DFT results

Formula, Symmetry, Method, Result
intermetallic HfCo2Zn, P4/mmm, r2SCAN meta-GGA, magnitude of ms(Co) with SOC 1.28 μB
intermetallic Mn2Au8Ga, C2/m, r2SCAN meta-GGA, magnitude of ms(Mn) with SOC 4.26 μB